| Formula | Case | Functional | Remark | E<sub>c</sub> − ε(+/0) [eV] | E<sub>c</sub> − ε(0/-) [eV] | ε(+/0) − E<sub>v</sub> [eV] | ε(0/-) − E<sub>v</sub> [eV] |
|---|---|---|---|---|---|---|---|
| N_O in low-density a-InGaZnO<sub>4</sub> (5.53 g/cm³) | oxygen site, original nearest neighbors: Zn 1.98 Å, In 2.15 Å, In 2.40 Å, In 2.40 Å | DFT-HSE06 | a learned potential made the glass; not checked against measurements, and a related check on crystals missed; a single hole may be bound too weakly; one site in one model | 0.05 | 0.66 | 2.52 | 1.90 |